First-principles data

r2SCAN+rVV10 run on CuAu₂InTe₄ [I-42m, tetragonal] finished: reflectance (450 nm) = 24 %, reflectance (550 nm) = 23 %, reflectance (633 nm) = 17 %, reflectance (650 nm) = 15 %
r2SCAN run on CaCoRuB₂ [I-4m2, tetragonal] finished: reflectance (450 nm) = 32 %, reflectance (550 nm) = 40 %, reflectance (633 nm) = 36 %, reflectance (650 nm) = 36 %
r2SCAN run on SrAgGa₂ [R-3m, rhombohedral] finished: reflectance (450 nm) = 39 %, reflectance (550 nm) = 45 %, reflectance (633 nm) = 50 %, reflectance (650 nm) = 51 %
r2SCAN run on Ta2BSb [P63/mmc] finished: reflectance (450 nm) = 43 %, reflectance (550 nm) = 47 %, reflectance (633 nm) = 56 %, reflectance (650 nm) = 57 %
r2SCAN run on TiV₄Mo₅ [P4/mmm, tetragonal] finished: reflectance (450 nm) = 56 %, reflectance (550 nm) = 60 %, reflectance (633 nm) = 59 %, reflectance (650 nm) = 59 %
r2SCAN run on HfTaCu2Si4 [P4mm] finished: reflectance (450 nm) = 50 %, reflectance (550 nm) = 54 %, reflectance (633 nm) = 60 %, reflectance (650 nm) = 60 %
r2SCAN run on Ti6WRu5 [Immm] finished: reflectance (450 nm) = 60 %, reflectance (550 nm) = 63 %, reflectance (633 nm) = 61 %, reflectance (650 nm) = 61 %
r2SCAN run on Mg2Ni12Si7 [P-6] finished: reflectance (450 nm) = 53 %, reflectance (550 nm) = 53 %, reflectance (633 nm) = 56 %, reflectance (650 nm) = 57 %
r2SCAN run on SrYIn₂ [P4/mmm, tetragonal] finished: reflectance (450 nm) = 59 %, reflectance (550 nm) = 63 %, reflectance (633 nm) = 60 %, reflectance (650 nm) = 60 %
r2SCAN run on La₂Au₃ZnAl₄ [P-4m2, tetragonal] finished: reflectance (450 nm) = 50 %, reflectance (550 nm) = 50 %, reflectance (633 nm) = 48 %, reflectance (650 nm) = 48 %
r2SCAN run on PtCuAg₂ [P4mm, tetragonal] finished: reflectance (450 nm) = 57 %, reflectance (550 nm) = 64 %, reflectance (633 nm) = 64 %, reflectance (650 nm) = 64 %
r2SCAN run on Ni₄PdAu [F-43m, cubic] finished: reflectance (450 nm) = 60 %, reflectance (550 nm) = 62 %, reflectance (633 nm) = 62 %, reflectance (650 nm) = 62 %
r2SCAN run on BaInGa₂ [Pnma, orthorhombic] finished: reflectance (450 nm) = 55 %, reflectance (550 nm) = 57 %, reflectance (633 nm) = 58 %, reflectance (650 nm) = 58 %
r2SCAN run on Ti₂Fe₂Co₂InGa [P-4m2, tetragonal] finished: reflectance (450 nm) = 54 %, reflectance (550 nm) = 48 %, reflectance (633 nm) = 45 %, reflectance (650 nm) = 45 %
r2SCAN run on Mg₄In₄Sn₅ [I4/m, tetragonal] finished: reflectance (450 nm) = 85 %, reflectance (550 nm) = 85 %, reflectance (633 nm) = 85 %, reflectance (650 nm) = 85 %
r2SCAN run on Ag3OF [C2/m] finished: reflectance (450 nm) = 27 %, reflectance (550 nm) = 25 %, reflectance (633 nm) = 26 %, reflectance (650 nm) = 27 %